Calculated properties

wurtzite cadmium(II) selenide(10-10) surface in P6_3mc, thickness t = 15.2 Å | MACE-MPA-0 (machine-learned potential) | γ_surf 0.24 J m⁻²
GaInCu2O4(10-10) surface in P-3m1, thickness t = 8.2 Å | GGA-PBEsol | γ_surf 0.66 J m⁻²
CuAgBr2(11-20) surface in R3m, thickness t = 8.4 Å | PET-MAD-S 1.6 (machine-learned potential) | γ_surf 0.08 J m⁻²
CaCO(100) surface in I4mm, thickness t = 5.4 Å | PBE+D3 (remark: doubtful: it includes the strain energy of another functional's geometry) | γ_surf 0.63 J m⁻²
Sn2CuAu(10-10) surface in P-3m1, thickness t = 7.5 Å | PET-MAD-S 1.6 (machine-learned potential) | γ_surf 0.78 J m⁻²
RhNiAs in P4/nmm, (100) surface, 5.3 Å film | r²SCAN (remark: doubtful: it includes the strain energy of another functional's geometry) | γ_surf 1.64 J m⁻²
MoGeSi(110) surface in I4mm, thickness t = 11.6 Å | LDA (remark: doubtful: it includes the strain energy of another functional's geometry) | γ_surf 2.26 J m⁻²
magnesium metasilicate (MgSiO3) in C2/m, (100) facet, thickness t = 12.3 Å | MACE-MPA-0 (machine-learned potential) | γ_surf 0.20 J m⁻²
WMo2CrN4 in P-3m1, (11-20) surface, 4.2 Å film | LDA (remark: doubtful) | γ_surf 2.91 J m⁻²
monoclinic zirconium(IV) oxide(001) surface, thickness t = 10.6 Å | CHGNet 0.3.0 (machine-learned potential) | γ_surf 0.99 J m⁻² [observed: ZrO2 (monoclinic, P21/c): mean surface energy 1.9 J/m² (surface enthalpy, derived from experimental data)]
Zn5S3Se2(11-20) surface in R3m, thickness t = 5.8 Å | PET-MAD-S 1.6 (machine-learned potential) | γ_surf 0.50 J m⁻²
SnPbTe2(11-20) surface in R-3m, thickness t = 6.8 Å | PET-OMat-S (machine-learned potential) | γ_surf 0.40 J m⁻²
Ga3Al2Sb5 in I-4m2, (100) surface, 6.6 Å film | PBE+D3(BJ) (remark: doubtful: it includes the strain energy of another functional's geometry) | γ_surf 0.74 J m⁻²
LiTiO2 in I41/amd, (001) surface, 4.2 Å film | LDA (remark: doubtful: it includes the strain energy of another functional's geometry) | γ_surf 1.16 J m⁻²
Hf6C5(110) surface in C2/m, thickness t = 4.7 Å | GGA-PBEsol (remark: doubtful: it includes the strain energy of another functional's geometry) | γ_surf 3.15 J m⁻²
Au5Ag in C2/m, (110) surface, 8.2 Å film | r²SCAN (remark: doubtful: it includes the strain energy of another functional's geometry) | γ_surf 1.12 J m⁻²
SnGeO4 in Cmmm, (100) surface, 12.9 Å film | GGA-PBEsol | γ_surf 1.16 J m⁻²
NbTiGe2(010) surface in Cmmm, thickness t = 9.4 Å | GGA-PBEsol | γ_surf 1.26 J m⁻²
Nb2CN(100) surface in Imm2, thickness t = 4.5 Å | r²SCAN (remark: doubtful: it includes the strain energy of another functional's geometry) | γ_surf 2.91 J m⁻²
rutile vanadium(IV) oxide(001) surface, thickness t = 4.2 Å | SevenNet-l3i5 (machine-learned potential) | γ_surf 1.49 J m⁻²
PbCaB4C4(100) surface in I422, thickness t = 8.1 Å | MACE-MPA-0 (machine-learned potential) | γ_surf 2.17 J m⁻²
hcp Pd in P63/mmc, (10-10) surface, 18.8 Å film | revPBE (remark: doubtful: it includes the strain energy of another functional's geometry) | γ_surf 1.17 J m⁻² [observed: Pd (fcc, Fm-3m): mean surface energy 2.1 J/m²]
WTaGe2Si2(100) surface in C2/m, thickness t = 16.4 Å | PET-OMAD-S (machine-learned potential) | γ_surf 1.78 J m⁻²
kotulskite (palladium monotelluride), (11-20) facet, thickness t = 6.3 Å | GGA-PBE | γ_surf 0.44 J m⁻²
GaAl2PAs2(100) surface in Imm2, thickness t = 7.9 Å | PET-OMat-S (machine-learned potential) | γ_surf 0.70 J m⁻²
Pb3SSeTe in I4mm, (100) surface, 8.7 Å film | GGA-PBEsol | γ_surf 0.24 J m⁻²
Al2AgCo(110) surface in P4/mmm, thickness t = 4.1 Å | MACE-MPA-0 (machine-learned potential) | γ_surf 1.43 J m⁻²
TaWTiC3(11-20) surface in P3m1, thickness t = 4.6 Å | MACE-MPA-0 (machine-learned potential) | γ_surf 2.85 J m⁻²
NiCoF4(010) surface in Cmmm, thickness t = 10.0 Å | r2SCAN+rVV10 (remark: doubtful: it includes the strain energy of another functional's geometry) | γ_surf 0.36 J m⁻²
B2NAs in C2/m, (010) surface, 4.0 Å film | LDA (remark: doubtful: it includes the strain energy of another functional's geometry) | γ_surf 1.59 J m⁻²
In4NP2As in R3m, (11-20) surface, 4.0 Å film | PET-OMat-S (machine-learned potential) | γ_surf 0.34 J m⁻²
NaSmS2 in R-3m, (11-20) surface, 4.0 Å film | LDA | γ_surf 0.85 J m⁻²